compound; case; functional; remark; enthalpy of mixing from the two-dimensional end members InSb3Se4Te2 and InSb3Se4S2 of the same structure type [meV atom⁻¹]
InSb3Se4TeS; 2D sheet; HSE06 hybrid DFT; doubtful: it includes the strain energy of another functional's geometry; 24.09